Calculated properties

With r2SCAN, we obtain for the (10-10) surface plane of YRh3 (space group P63/mmc, #194) a WF of 3.66 eV.
Calculations on InGaS2 (space group Pmn21, #31) with r2SCAN yield a density of 4.47 g cm⁻³, an energy above the convex hull of competing phases of 54 meV/atom and a cohesive energy of 3.47 eV atom⁻¹.
With HSE06, we obtain for Ag2Hg4Ni3F30 (space group P-3, #147) a calculated bandgap of 3.08 eV.
With r2SCAN, we obtain for MgAlIO6 (space group P42nm) a K0 of 184 GPa.
With HSE06, we obtain for SrAl2C2 (space group Amm2, #38) a calculated bandgap of 2.00 eV.
With r2SCAN, we obtain for the (110) surface plane of iron diantimonide (space group I4/mcm, #140) a WF of 4.53 eV.
Calculations on BaSm2O4 (space group Pnma, #62) with a calculation of effective masses (r2SCAN on HSE06's structure, without spin-orbit coupling) yield a m*_DOS,e of 0.74 m0, a DOS effective mass md* for holes of 3.75 m0, a mean hole effective mass mh* of 4.13 m0, a smallest splitting between the lowest and next conduction bands near the conduction band minimum of 0.37 eV, an effective electron mass mn* in the direction of lowest mass of 0.45 m0 and an electron effective mass in the heaviest direction of 1.11 m0.
With r2SCAN+rVV10, we obtain for the (114) surface plane of Ca3Sn2Se2S3 (space group I4/mmm, #139) a surface energy per unit area of 0.56 J m⁻².